Simulation summary

* InGaZnO4 in a low-density amorphous state at 5.24 g/cm³, Zn atom (with a share of the trapped electrons; neighbours O at 1.95, 1.99 and 2.03 Å; nearest metal Ga at 2.47 Å; 1.5 Å from the defect) at an O vacancy holding one H (charge -1; as H on metal; the missing O was bonded to 2 Ga and 1 Zn; nearest metals Zn at 1.5 Å, Ga at 1.7 Å, Ga at 2.1 Å, In at 3.3 Å and In at 3.8 Å): HSE06 on r²SCAN geometries (remark: such values missed their lab check; a learned potential made the glass; metals trap two of the electrons, and in HSE06 such forms are almost never as stable as charge +1) ⁶⁷Zn quadrupole coupling C_Q (eQV_zz/h) 9.3 MHz, EFG tensor asymmetry 0.69